DFT results

r2SCAN+rVV10 predicts that the reaction HexSH → C6H13S* + H* (by S-H scission, on the surface's metal atoms; HexSH = hexanethiol) on bare TiN(100) (1.16 nm² cell) (remark: a structure isn't fully relaxed; crowded by its periodic images) has a S–H separation at the saddle point for the bond that breaks of 1.76 Å and a TS imaginary frequency (lower bound) of 1024 1/cm.

r2SCAN+rVV10 gives the reaction BuSH → SBu* + H* (by S-H scission; BuSH = butanethiol) on Ru(0001), with a full layer of H in fcc hollows (1.01 nm² cell) a S–H separation at the saddle point for the bond that breaks of 1.86 Å, a TS imaginary frequency (lower bound) of 343 1/cm and a ΔE_ZPE of the transition state with respect to the isolated reactants of -0.10 eV.

r2SCAN+rVV10 predicts that the reaction MeSH → SMe* + H* (by S-H scission; MeSH = methanethiol) on bare molybdenum(110) (1.12 nm² surface unit cell) has a S–H separation at the saddle point for the bond that breaks of 1.42 Å and a TS imaginary frequency (lower bound) of 101 1/cm.